Simulation summary

[r2SCAN+SOC] Ir3Ga2Al (P4/mmm), (110) surface, 8.5 Å film: E_vac − EF = 5.08 eV
[DFT (LDA)] tetragonal NiPt (001) (I41/amd, No. 141), 5.7 Å film: E_vac − EF = 5.70 eV